With DFT-HSE06, we obtain for Au at a substitutional site paired with N at a substitutional site in c-elemental silicon (charge -1, spin 1/2, about Cs symmetry, nucleus: Si with 3 Si at 2.31 to 2.34 Å and 1 Au at 2.36 Å, 2.36 Å from the atom with the most spin) a Voronoi spin population of the atom of 0.009 electrons, a N<sub>s</sub>↑ − N<sub>s</sub>↓ in the atom's PAW sphere of -0.003 electrons, an atomic p spin population ρ<sub>p</sub> (PAW sphere) of -0.005 electrons and a d-projected spin magnetization within the atom's PAW sphere of 0.005 electrons.